DFT results

tetragonal ScZnAlC2 [No. 115]
functional: MACE-MPA-0 (machine-learned potential)
remark: without LO-TO splitting
highest optical phonon frequency at Γ: 576 cm^-1

trigonal CoNi7Si4 [No. 164]
functional: PET-OMat-S (machine-learned potential)
remark: without LO-TO splitting
highest optical phonon frequency at Γ: 400 cm^-1